Computed values

## LiBaCoH6 (lithium barium cobalt hydride) (Cm)
DFT (r2SCAN) results
ρ: 3.25 g/cm³
E_coh per atom: 2.92 eV/atom

## Nb2Pt3InSn2 (Imm2)
DFT (r2SCAN) results
ρ: 10.28 g/cm³
E_coh per atom: 5.31 eV/atom
N(E_F): 0.58 per eV per atom